## amorphous HfO2 with 6.7 F per nm², surface F atom (bonded to Hf, and to Hf of the adsorbate; 2.1 Å below the adsorbate-free surface's top heavy atom; one of 2 alike) beside intact adsorbed HfCl4, coverage 0.84 per nm²
PBEsol ΔSCF on r²SCAN+rVV10 geometries results
remark: its lab check passed, but had no case like this; one small patch, and a learned potential made the glass; the surface is metastable, as it has a lower form; a bond of the surface opens
F 1s binding energy (referenced to the vacuum level of the adsorbate-free surface, calibrated to one measured line): 690.87 eV

## (0001) surface of AlN with three fluorine atoms for every four outermost aluminum atoms, surface F atom (bonded to Al; 0.1 Å below the adsorbate-free surface's top heavy atom; one of 4 alike) beside intact adsorbed BCl3, adsorbed at a surface density of 1.00 × 10¹⁴ per cm²
r²SCAN ΔSCF on r²SCAN+rVV10 geometries results
remark: its lab check passed, but had no case like this; the slab has an unscreened polarization field; the slab's own field lowers the top's lines by roughly 0.55 eV against the substrate's; a bond of the surface opens
F 1s binding energy (referenced to the vacuum level of the adsorbate-free surface, calibrated to one measured line): 690.13 eV